formula, system, functional, remark, "ΔE for filling V_O with ½N₂ (q = 0 → -1, EF = E_CBM, negative if favorable) [eV]", "ΔE for filling V_O with ½N₂ (q = +2 → -1, EF = E_CBM, negative if favorable) [eV]"
O-site N dopant in low-density a-InGaZnO₄ (5.53 g/cc), "O site with Ga–O = 1.86 Å, Zn–O = 1.96 Å and In–O = 2.11 Å before defect formation", HSE06 (relaxed in HSE06), "a learned potential made the glass; not checked against measurements, and a related check on crystals missed; one site in one model", -0.03, -0.26
nitrogen-on-oxygen substitutional defect in amorphous indium-gallium-zinc oxide (In:Ga:Zn molar ratio of 3:2:1), "O site originally coordinated by three In atoms at 2.08, 2.13 and 2.27 Å", HSE06 (relaxed in HSE06), "a learned potential made the glass; not checked against measurements, and a related check on crystals missed; one site in one model", 0.66, 0.03